crystal; symmetry; system; theory; remark; result
TiHf₂C₃; P2/m; molybdenum atom occupying a titanium lattice site (Mo_Ti), on 1 of 4 sublattice sites; DFT (PBE); -; density of states within about 0.4 eV of the Fermi level 0.229 states/eV per atom
ordered Hf₀.₅Zr₀.₅C; P4/mmm; neutral zirconium vacancy (V_Zr), 32-atom supercell; r2SCAN meta-GGA; -; density of states within about 0.4 eV of the Fermi level 0.237 states/eV per atom
GaAuLi₂; F-43m; -; DFT (PBEsol); -; density of states within about 0.4 eV of the Fermi level 0.304 states/eV per atom
C15 Pt₂Sr; -; -; optB88-vdW; -; density of states within about 0.4 eV of the Fermi level 0.548 states/eV per atom
PtPdGeSi; Pmc21; neutral Pt vacancy, 32-atom cell; r2SCAN meta-GGA; -; density of states within about 0.4 eV of the Fermi level 0.256 states/eV per atom
Ti₄ZrHfN₆; C2/m; neutral hafnium-on-titanium antisite (Hf_Ti) (site 1 of 2), 24-atom supercell; DFT (PBEsol); -; density of states within about 0.4 eV of the Fermi level 0.362 states/eV per atom
Al₃NiRu; I4mm; -; DFT (PBE); -; density of states within about 0.4 eV of the Fermi level 0.289 states/eV per atom
L21 AlRu₂Nb; -; neutral niobium-on-ruthenium antisite (Nb_Ru), 32-atom supercell; DFT-LDA; -; density of states within about 0.4 eV of the Fermi level 0.362 states/eV per atom
R8 germanium; R-3; substitutional arsenic (As_Ge) (site 2 of 2), on 1 of 32 sublattice sites; r2SCAN meta-GGA; -; density of states within about 0.4 eV of the Fermi level 0.164 states/eV per atom
MoW₂TaP₄; Pmm2; niobium atom occupying a tungsten lattice site (Nb_W) (site 2 of 2), 12.5% Nb doping; DFT (PBE); -; density of states within about 0.4 eV of the Fermi level 0.422 states/eV per atom
FeRuCe₂Si₂; P-4m2; -; r2SCAN meta-GGA; doubtful; "density of states within about 0.4 eV of the Fermi level 1.157 states/eV per atom; spin polarisation near the Fermi level 49.35 %; largest spin moment on one atom 0.750 μB"
W₂Nb₂S₇Se; P3m1; -; PBE+D3(BJ); doubtful: the average over energy may be far from the value at the Fermi level itself, and can even change the other way; density of states within about 0.4 eV of the Fermi level 0.361 states/eV per atom
Sn₆CuAu₅; P-3m1; zinc atom occupying a gold lattice site (Zn_Au) (site 2 of 3), 20% Zn doping; r2SCAN meta-GGA; -; density of states within about 0.4 eV of the Fermi level 0.344 states/eV per atom
Ni₃Co₃FePt; P4mm; copper atom occupying a cobalt lattice site (Cu_Co) (next to 4 Co, 4 Fe and 4 Ni), biaxial ε∥ = -1.5% on (001), 16.7% Cu; r2SCAN meta-GGA; -; "density of states within about 0.4 eV of the Fermi level 0.793 states/eV per atom; spin polarisation near the Fermi level -60.10 %; net spin moment of the cell 19.76 μB; largest spin moment on one atom 3.008 μB"
MoNbS₄; P-6m2; biaxially strained by +3% in the (0001) plane; optB88-vdW; doubtful; density of states within about 0.4 eV of the Fermi level 0.389 states/eV per atom
NbScS₂Se₂; P3m1; iodine atom occupying a selenium lattice site (I_Se) (next to 3 Nb), on 1 of 8 sublattice sites; PBE+D3(BJ); -; density of states within about 0.4 eV of the Fermi level 0.557 states/eV per atom